At the r2SCAN level, orthorhombic Hf$_2$TaPt$_6$ (No. 63) shows an E$_{form}$ of -1.03 eV per atom.

According to r2SCAN, orthorhombic Zn$_2$Ga$_2$O$_5$ (No. 44) has a rigidity modulus of 29 GPa and a Young's modulus E of 79 GPa.

According to an optimally tuned hybrid (PBE-based, with a spin-orbit correction), rhombohedral CsLaS$_2$ (No. 166) has a calculated difference between the minimum direct gap and the fundamental gap with the optimally tuned hybrid functional of 0.20 eV.

According to r2SCAN, the (01$\bar{1}$2) surface plane of rhombohedral Cu$_{37}$In$_3$Ga$_6$Si$_6$ (No. 160) has a surface energy γ of 1.21 J m⁻².

At the HSE06 level, hexagonal PbSnIr$_2$O$_6$ (No. 176) shows a calculated E$_g$ of 2.58 eV.

According to r2SCAN, cubic Ba$_4$HfAs$_4$ (No. 218) (temperature: 300) has a lattice thermal conductivity along [001] at 300 K obtained by solving the BTE with r2SCAN force constants of 0.93 W/m-K.

According to HSE06 with spin-orbit coupling, trigonal magnesium antimonide has a calculated E$_g$ of 0.49 eV. Experimentally, it has a band gap of 0.8 eV.

According to PBEsol, Ru6Ag6ZnAlGe2Si2 (P4mm) has a calculated E$_g$ of 0.00 eV.

According to r2SCAN, orthorhombic PrPaNi$_2$In (No. 65) has a v$_F$ of 3.22 10⁵ m/s.

At the HSE06 level, hexagonal Mg$_2$Pt$_3$O$_8$ (No. 186) shows a calculated E$_g$^dir of 2.99 eV, a calculated E$_{gap}$ with SO coupling of 3.05 eV, a volumetric mass density of 8.60 g cm⁻³ and a formation energy with respect to competing phases of 16 meV/atom.

According to harmonic phonons (r2SCAN+U, with PBEsol+U's Born charges), ErCu3FeTi3O12 (R-3) (element: Er) has a r2SCAN+U rms vibrational amplitude of Er per Cartesian direction at 0 K of 0.0418 Å and a r2SCAN+U rms vibrational amplitude of Er per Cartesian direction at 298 K of 0.120 Å.

At the AMSET without the carriers' screening of phonons (r2SCAN's bands fitted to HSE06's, with spin-orbit coupling) level, rhombohedral Bi$_6$PoO$_{12}$ (No. 148) (temperature: 900, bands: hse06, carriers: electrons, doping: 19) shows a thermoelectric power from AMSET for 10¹⁹ electrons/cm³ at 900 K of -513 μV K⁻¹, a peak n-type thermoelectric power factor S²σ at 900 K from AMSET of 0.4 μW/(cm K²), an n-type PF_max at 900 K (AMSET, best axis) of 0.8 μW/(cm K²), a thermoelectric power factor (PF) anisotropy ratio, best/worst axis, with electron doping optimised for the best axis (AMSET, T = 900 K) of 5.6 and a maximum n-type thermoelectric figure of merit at 900 K for an assumed κ$_L$ of 0.03.

According to r2SCAN, the (001) surface plane of monoclinic ordered SnAs$_{1.5}$P$_{0.5}$ (No. 8) has a surface energy γ of 0.10 J m⁻².

At the HSE06 level, cubic Cs$_{16}$Pb$_4$Hf$_3$O$_{12}$ (No. 218) shows a calculated E$_g$ of 2.33 eV.

At the r2SCAN level, monoclinic Li$_2$Y$_2$MgHfZr$_3$N$_8$ (No. 8) shows a volumetric mass density of 6.43 g cm⁻³, a formation energy with respect to competing phases of 33 meV/atom, a cohesive energy of 6.09 eV per atom and a N(E$_F$) of 0.16 per eV per atom.

According to PBEsol, trigonal NdTiNbO$_6$ (No. 143) has a f → unoccupied band transition energy within Hubbard-I of 6.7 eV.